Computed values

| Crystal | Space group | System | Theory | Remark | ⁶⁹Ga principal hyperfine coupling constant (smallest in magnitude) [MHz] | Gallium-69 hyperfine parameter along the principal axis of second-strongest coupling [MHz] | ⁶⁹Ga principal hyperfine coupling constant (largest in magnitude) [MHz] |
|---|---|---|---|---|---|---|---|
| wurtzite gallium mononitride | - | nitrogen self-interstitial complexed with aluminum at the gallium position, charge 0, spin 1/2, about C1 symmetry, nucleus: Ga with 4 N at 1.91 to 1.96 Å, 4.42 Å from the atom with the most spin | DFT-HSE06 | the isotropic part lacks core polarization | 10.9 | 10.9 | 14.9 |
| β-Ga2O3 | C2/m | Mg on Ga's site, charge +1, spin 1, on the Ga site with 6 O at a mean 2.00 Å, about C1 symmetry, nucleus: Ga with 4 O at 1.82 to 1.90 Å, 4.3 Å from the atom with the most spin, mean of 2 alike | DFT-HSE06 | the isotropic part lacks core polarization | -20.3 | -21.1 | -21.6 |